Computed values

Compound & Theory & Remark & Result \\
\hline
Sn(100) deposited on CuAl(001), fit 4 & r²SCAN+rVV10 & - & interface separation energy 1.75 J/m2; d$_{min}$ (film–substrate) 2.56 Å; V$_{CPD}$ -0.447 eV \\
B(11$\bar{2}$0) deposited on trigonal SiO$_{2}$(01$\bar{1}$1) & r²SCAN+rVV10 & - & interface separation energy 2.21 J/m2; d$_{min}$ (film–substrate) 1.40 Å; interface dipole Δ -0.275 eV \\
P212121 GeF2(011) on F-43m GaN(110) & r²SCAN+rVV10 & - & interface separation energy 1.33 J/m2; d$_{min}$ (film–substrate) 1.89 Å; interface dipole Δ 1.39 eV \\
NaCl(100) deposited on SiS$_{2}$(010) & r²SCAN+rVV10 & - & interface separation energy 0.239 J/m2; d$_{min}$ (film–substrate) 2.98 Å; interface dipole Δ 0.117 eV \\
Ge(100) deposited on Mg$_{2}$NF(100), fit 4 & r²SCAN+rVV10 & - & interface separation energy 0.995 J/m2; d$_{min}$ (film–substrate) 1.96 Å; interface dipole Δ 1.76 eV \\
Na$_{3}$OCl(100) deposited on NaScO$_{2}$(10$\bar{1}$4) & r²SCAN+rVV10 & - & interface separation energy 1.21 J/m2; d$_{min}$ (film–substrate) 2.09 Å; interface dipole Δ -0.368 eV \\
Fm-3m ScS(100) on Cmc21 ZrGeTe4(010) & r²SCAN+rVV10 & this method failed a lab check: work of separation & interface separation energy 0.587 J/m2 \\
K(110) deposited on Zn$_{2}$PN$_{3}$(100) & r²SCAN+rVV10 & this method failed a lab check: work of separation & interface separation energy 0.676 J/m2 \\